Relaxed structures from a DFT study of AlI3 adsorbed on Al/Ni-terminated NiAl(110) precovered with 8.5 CO per nm²

They can include metastable forms and reference structures, such as a clean host or a free molecule. Learned potentials proposed many of the starting structures, and made any amorphous part.

A slab (Al33C8I3Ni32O8), relaxed in rev-vdW-DF2 with the first 32 atoms held:
84
Lattice="9.9787 0 0 -3.3262 9.408 0 0 0 25" pbc="T T F"
Ni 0 0 6
Al 2.495 0 6
Ni 4.989 0 6
Al 7.484 0 6
Al -0.832 2.352 6
Ni 1.663 2.352 6
Al 4.158 2.352 6
Ni 6.652 2.352 6
Ni -1.663 4.704 6
Al 0.832 4.704 6
Ni 3.326 4.704 6
Al 5.821 4.704 6
Al -2.495 7.056 6
Ni 0 7.056 6
Al 2.495 7.056 6
Ni 4.989 7.056 6
Al 0.832 1.176 8.037
Ni 3.326 1.176 8.037
Al 5.821 1.176 8.037
Ni 8.316 1.176 8.037
Ni 0 3.528 8.037
Al 2.495 3.528 8.037
Ni 4.989 3.528 8.037
Al 7.484 3.528 8.037
Al -0.832 5.88 8.037
Ni 1.663 5.88 8.037
Al 4.158 5.88 8.037
Ni 6.653 5.88 8.037
Ni -1.663 8.232 8.037
Al 0.832 8.232 8.037
Ni 3.326 8.232 8.037
Al 5.821 8.232 8.037
Ni 0.001 0.005 10.035
Ni 3.322 4.701 10.031
Ni 8.308 4.709 9.997
Ni 4.989 0 10.05
Al 7.486 0.007 10.077
Ni 1.673 2.348 10.087
Al -0.82 2.359 10.086
Al 4.168 2.355 10.079
Ni 6.67 2.372 10.085
Al 0.829 4.692 10.087
Al 5.818 4.712 10.089
Ni -0.015 7.034 10.085
Al 2.487 7.051 10.078
Ni 4.98 7.059 10.092
Al 7.473 7.055 10.088
Al -0.831 9.399 10.077
Al 5.823 1.159 12.045
Al 0.845 8.238 12.045
Al 0.838 1.127 12.067
Al 2.545 3.542 12.069
Al 7.526 3.584 12.066
Al -0.874 5.824 12.066
Al 4.114 5.851 12.065
Al 5.83 8.279 12.063
Ni 3.33 1.175 12.191
Ni 8.294 1.221 12.199
Ni 0.074 3.478 12.249
Ni 5.05 3.507 12.216
Ni 1.608 5.888 12.203
Ni 6.577 5.93 12.23
Ni -1.63 8.185 12.212
Ni 3.346 8.215 12.199
C 0.398 3.25 13.944
C 3.309 1.188 13.965
C 8.087 1.376 13.954
C 5.249 3.393 13.977
C 1.374 6.046 13.954
C 6.304 6.118 13.975
C -1.477 8.047 13.976
C 3.425 8.159 13.971
O 3.301 1.194 15.117
O 7.937 1.493 15.092
O 0.627 3.09 15.088
O 5.394 3.319 15.118
O 1.201 6.159 15.089
O 6.111 6.25 15.105
O -1.375 7.942 15.119
O 3.475 8.121 15.122
Al 0.557 3.151 17.2
I -1.485 4.589 17.348
I 0.344 0.705 17.645
I 2.794 4.18 17.614

A slab (Al33C8I3Ni32O8), relaxed in rev-vdW-DF2 with the first 32 atoms held:
84
Lattice="9.9787 0 0 -3.3262 9.408 0 0 0 25" pbc="T T F"
Ni 0 0 6
Al 2.495 0 6
Ni 4.989 0 6
Al 7.484 0 6
Al -0.832 2.352 6
Ni 1.663 2.352 6
Al 4.158 2.352 6
Ni 6.652 2.352 6
Ni -1.663 4.704 6
Al 0.832 4.704 6
Ni 3.326 4.704 6
Al 5.821 4.704 6
Al -2.495 7.056 6
Ni 0 7.056 6
Al 2.495 7.056 6
Ni 4.989 7.056 6
Al 0.832 1.176 8.037
Ni 3.326 1.176 8.037
Al 5.821 1.176 8.037
Ni 8.316 1.176 8.037
Ni 0 3.528 8.037
Al 2.495 3.528 8.037
Ni 4.989 3.528 8.037
Al 7.484 3.528 8.037
Al -0.832 5.88 8.037
Ni 1.663 5.88 8.037
Al 4.158 5.88 8.037
Ni 6.653 5.88 8.037
Ni -1.663 8.232 8.037
Al 0.832 8.232 8.037
Ni 3.326 8.232 8.037
Al 5.821 8.232 8.037
Ni 4.989 0 10.049
Ni -1.656 4.699 9.998
Ni 3.331 4.707 10.033
Ni 6.652 9.403 10.032
Al 7.484 0.01 10.078
Ni 1.67 2.346 10.092
Al -0.823 2.352 10.089
Al 4.164 2.356 10.077
Ni 6.666 2.374 10.085
Al 0.834 4.695 10.088
Al 5.824 4.716 10.087
Ni -0.016 7.035 10.085
Al 7.474 7.05 10.087
Al 2.486 7.053 10.078
Ni 4.981 7.063 10.088
Al -0.833 9.4 10.078
Al 5.805 1.171 12.045
Al 0.833 8.248 12.045
Al 0.82 1.127 12.065
Al 2.536 3.554 12.064
Al 7.524 3.585 12.066
Al -0.871 5.823 12.066
Al 4.11 5.868 12.067
Al 5.817 8.283 12.068
Ni 3.303 1.192 12.2
Ni 8.277 1.225 12.215
Ni 0.072 3.476 12.228
Ni 5.041 3.521 12.201
Ni 1.607 5.898 12.214
Ni 6.58 5.932 12.249
Ni -1.637 8.185 12.202
Ni 3.325 8.233 12.191
C 6.261 6.16 13.945
C 3.218 1.252 13.972
C 8.109 1.371 13.977
C 0.338 3.287 13.975
C 5.262 3.373 13.955
C 1.421 6.003 13.977
C -1.415 8.021 13.954
C 3.352 8.215 13.964
O 3.163 1.291 15.123
O 7.996 1.48 15.118
O 0.526 3.153 15.105
O 5.426 3.267 15.092
O 1.284 6.069 15.119
O 6.035 6.32 15.089
O -1.254 7.899 15.09
O 3.364 8.206 15.117
Al 6.111 6.275 17.203
I 8.149 4.831 17.352
I 3.876 5.255 17.64
I 6.333 8.726 17.622

A slab (Al33C8I3Ni32O8), relaxed in rev-vdW-DF2 with the first 32 atoms held:
84
Lattice="9.9787 0 0 -3.3262 9.408 0 0 0 25" pbc="T T F"
Ni 0 0 6
Al 2.495 0 6
Ni 4.989 0 6
Al 7.484 0 6
Al -0.832 2.352 6
Ni 1.663 2.352 6
Al 4.158 2.352 6
Ni 6.652 2.352 6
Ni -1.663 4.704 6
Al 0.832 4.704 6
Ni 3.326 4.704 6
Al 5.821 4.704 6
Al -2.495 7.056 6
Ni 0 7.056 6
Al 2.495 7.056 6
Ni 4.989 7.056 6
Al 0.832 1.176 8.037
Ni 3.326 1.176 8.037
Al 5.821 1.176 8.037
Ni 8.316 1.176 8.037
Ni 0 3.528 8.037
Al 2.495 3.528 8.037
Ni 4.989 3.528 8.037
Al 7.484 3.528 8.037
Al -0.832 5.88 8.037
Ni 1.663 5.88 8.037
Al 4.158 5.88 8.037
Ni 6.653 5.88 8.037
Ni -1.663 8.232 8.037
Al 0.832 8.232 8.037
Ni 3.326 8.232 8.037
Al 5.821 8.232 8.037
Ni 1.659 2.349 10.028
Ni 6.645 2.357 9.999
Ni 0.001 7.055 10.048
Ni 4.992 7.06 10.037
Al 2.507 0.002 10.079
Ni 5.008 0.017 10.085
Al 7.497 0.006 10.086
Al 9.146 2.341 10.088
Al 4.156 2.357 10.089
Al 0.825 4.699 10.079
Ni 3.318 4.704 10.092
Al 5.812 4.702 10.087
Ni 8.302 4.683 10.085
Al 7.486 7.047 10.077
Al 2.498 7.06 10.077
Ni -3.314 9.405 10.088
Al -0.815 5.887 12.045
Al 0.838 8.208 12.046
Al 0.886 1.19 12.07
Al 5.868 1.227 12.066
Al 2.454 3.493 12.066
Al 7.444 3.472 12.066
Al 4.171 5.921 12.062
Al 5.83 8.184 12.066
Ni 3.393 1.148 12.218
Ni 8.393 1.125 12.249
Ni -0.053 3.537 12.204
Ni 4.92 3.572 12.227
Ni 6.688 5.833 12.211
Ni 1.689 5.856 12.201
Ni -1.657 8.231 12.191
Ni 3.31 8.271 12.199
C 8.716 0.904 13.945
C 3.606 1.021 13.977
C -0.296 3.705 13.953
C 4.655 3.748 13.975
C 6.831 5.702 13.976
C 1.783 5.789 13.973
C -1.686 8.25 13.965
C 3.117 8.416 13.956
O 8.943 0.748 15.089
O 3.761 0.937 15.116
O -0.474 3.826 15.086
O 4.466 3.871 15.106
O 6.927 5.603 15.119
O 1.845 5.742 15.123
O -1.698 8.259 15.117
O 2.977 8.526 15.096
Al 8.896 0.819 17.204
I 6.849 2.248 17.362
I 1.156 1.858 17.585
I 5.368 7.784 17.669
